Computed values

WSeTe (space group P6$_3$mc) by HSE06 => calculated E$_g$ (direct) 1.920 eV